First-principles data

DFT-r2SCAN run on Li3Co2RuO6 (space group C2/m) finished: net moment = 0.00 μB/atom
r²SCAN+rVV10 run on orthorhombic FeUN2Br2 (space group Cmcm) finished: density = 6.90 g/cm³, energy above competing phases = 181 meV/atom, cohesive energy = 4.89 eV/atom, states at Fermi level = 0.28 per eV per atom
r²SCAN+rVV10 run on tetragonal KMn2AsTe (space group I4mm) finished: volume = 25.9 Å³/atom
r²SCAN+rVV10 run on tetragonal K4TiMn2As4 (space group P-42c) finished: computed least direct gap = 0.56 eV